## Zr2Rh2In (space group P4/mbm, no. 127), (1 0 0) slab, 11.2 Å thick
r2SCAN results
mean distance to the nearest neighbour: 2.714 Å
distance between the film's outermost nuclei: 9.641 Å
shortest distance between two atoms: 2.624 Å

## Ga2Al8P4SbAs5 (space group C2)
MACE-MPA-0 (machine-learned potential) results
formation energy: -0.46 eV/atom

## VFeCoGa (space group F-43m), neutral Co vacancy, 32-atom cell, from the pure elements
r2SCAN+rVV10 results
remark: doubtful
formation energy: 0.30 eV

## SrGe2P2 (space group R-3m, no. 166), nanosheet, 1-layer-thick film
rev-vdW-DF2 results
ionization potential: 4.63 eV